Task: estimate the ωB97M-V//PBE0-D3(BJ) result for the gas-phase reaction TiBr4 + H2 → TiHBr3 + HBr (remark: not checked against measurements).
Answer: ΔH_rxn at 298 K 151.7 kJ/mol, Gibbs free energy of reaction at 298 K and 1 bar 138 kJ/mol, Gibbs free energy of reaction at 500 K and 1 bar 128 kJ/mol and Gibbs free energy of reaction at 700 K and 1 bar 118 kJ/mol

Q: What does r2SCAN+rVV10//PBE0-D3(BJ) give for the gas-phase reaction MoOCl2 → MoCl2 + O (remark: not checked against measurements)?
A: The ΔrH(298 K) is 662.4 kJ/mol.

Q: What does r2SCAN-D4//PBE0-D3(BJ) give for the gas-phase reaction Mo(PhMe)2 → Mo(cyclo[C(CH2)CHCHCHCHCH])(PhMe) + H (remark: not checked against measurements)?
A: The ΔrH(298 K) is 345.5 kJ/mol.

Q: What does PBE0-D3(BJ) give for the gas-phase reaction Al(EtCp)(CH3)2 → Al(EtCp)(CH3) + CH3 (remark: not checked against measurements)?
A: The ΔrH(298 K) is 310.5 kJ/mol and the ΔrS at 298 K, 1 bar is 156 J/(mol K).

Task: estimate the r2SCAN-D4//ωB97X-D3(BJ) result for the gas-phase ligand exchange SiH3N(CH3)2 + Al(CH3)3 → SiH3CH3 + Al(N(CH3)2)(CH3)2 (remark: not checked against measurements).
Answer: ΔrH(298 K) -52.4 kJ/mol

Q: What does r2SCAN+rVV10//PBE0-D3(BJ) give for the gas-phase reaction WCl3 → WCl2 + Cl (remark: a ground state's spin is unsure)?
A: The ΔrH(298 K) is 437.2 kJ/mol.

Task: estimate the CCSD(T)//ωB97X-D3(BJ) result for the formation of MoH(SiH₃O)Cl₄ from MoOCl₄ and SiH₄ via gas-phase addition (remark: not checked against measurements; a species has a lower, rearranged form).
Answer: ΔrH(298 K) 12.8 kJ/mol

Q: What does ωB97M-V//ωB97X-D3(BJ) give for the gas-phase reaction between RuF₅ and SiH₃ yielding RuF₄ and SiH₃F by abstraction (remark: this method missed its lab check on transition metals' reaction enthalpies)?
A: The ΔrH(298 K) is -395.0 kJ/mol, the ΔG_rxn (100 °C, 1 bar) is -396.3 kJ/mol, the ΔG_rxn (200 °C, 1 bar) is -396.3 kJ/mol, the ΔG_rxn (300 °C, 1 bar) is -396.0 kJ/mol and the ΔG_rxn (400 °C, 1 bar) is -395.7 kJ/mol.